MgCuGa (Imma) by r²SCAN => net moment 0.00 μB per atom
NaLuHg2O4 (No. 12) by GGA-PBEsol => net moment 0.00 μB per atom
NaAsF6 (R-3) by PBE0 => net moment 0.00 μB per atom
LuZn3Ga (I4mm) by r²SCAN => net moment 0.00 μB per atom
Ca2Mn2AuP3 (No. 156) by r²SCAN+rVV10 => net moment 0.01 μB per atom
Bi2ZrS5 (No. 12) by r²SCAN+rVV10 => net moment 0.00 μB per atom
NiHgIn4 (Cmmm) by r²SCAN => net moment 0.00 μB per atom
LaBrCl2 (No. 11) by r²SCAN+rVV10 => net moment 0.00 μB per atom
Na2PtH5 (P4/mmm) by r²SCAN => net moment 0.00 μB per atom
K3NbWO7 (No. 8) by r²SCAN => net moment 0.00 μB per atom
TlLa2IO8 (No. 12) by r²SCAN => net moment 0.00 μB per atom
Ba3Al2Sn2 (No. 71) by r²SCAN => net moment 0.00 μB per atom